rev-vdW-DF2 predicts that CCHCHCO(ads) → CCHCHC(ads) + O(ads) on Rh(111) at an O precoverage of 6.0 nm⁻² (slab cell with a surface area of 1.01 nm²) (remark: the layer rearranges into a higher form than its reference, and a lower one may exist) has a C-O bond length in the transition state (breaking bond) of 1.91 Å, an imaginary frequency of the transition state (magnitude, rigid slab) of 423 cm^-1, a Bader charge on the adsorbate in the transition state (net) of -0.97 e and a zero-point energy correction to the forward activation energy of -0.08 eV.